Simulation summary

compound; symmetry; theory; onset of direct absorption at 1 per μm [eV]; calculated onset above band gap [eV]; onset of direct absorption at 10 per μm [eV]; direct absorption at 589 nm [per μm]; efficiency of an ideal solar cell 0.5 μm thick by direct absorption [%]
BaY2CoO5; #62; r²SCAN+U shifted to the HSE06 gap; 4.09; 0.43; 5.36; 0.00; 0.0
CsTl2ScCl6; R-3; r²SCAN+rVV10 shifted to the HSE06 gap; 4.97; 0.02; 5.09; 0.00; 0.0
C5H12Br3Cu2N; P-1; r²SCAN+rVV10 shifted to the HSE06 gap; 3.80; 0.07; 5.35; 0.00; 0.3
CsCeCdSe3; #63; r²SCAN+rVV10 shifted to the HSE06 gap; 3.77; 0.66; 4.77; 0.00; 0.7
Na2Ni(SO4)2·4H2O; P21/c; r²SCAN+U shifted to the HSE06 gap; 6.31; 0.21; 6.49; 0.00; 0.0
Ba2Co(PO4)2; #14; r²SCAN+U shifted to the HSE06 gap; 5.29; 0.40; 7.00; 0.00; 0.0
Rb2ZrSiO5; #62; r²SCAN shifted to the HSE06 gap; 5.36; 0.05; 6.06; 0.00; 0.0
Rb2Bi(IO3)5; Aem2; r²SCAN shifted to the HSE06 gap with spin–orbit coupling; 4.07; 0.12; 4.36; 0.00; 0.0